Computed values

r2SCAN predicts that Hf3CB2 (space group I4/mmm, #139) has an enthalpy of formation of -0.68 eV/atom.
HSE06 gives LaAgAu3In (space group R3m, #160) an enthalpy of formation of -0.50 eV/atom.
MACE-MPA-0 (machine-learned potential) gives Ru6ZnGaSn4 (space group P6/mmm, #191) an enthalpy of formation of 0.11 eV/atom.
optB88-vdW predicts that Ti2VCu (space group P42/mmc) has an enthalpy of formation of -0.03 eV/atom.
PBEsol gives AgCu3In2 (space group P3m1) an enthalpy of formation of 0.20 eV/atom.
r2SCAN+SOC predicts that Ti4CdC2P (space group P-6m2, #187) has an enthalpy of formation of -0.90 eV/atom.
r2SCAN gives ordered Mg0.75Cd0.25Se (space group R-3m, #166) an enthalpy of formation of -1.25 eV/atom.
LDA predicts that Ge3Bi2SeTe5 (space group R3m, #160) has an enthalpy of formation of -0.11 eV/atom.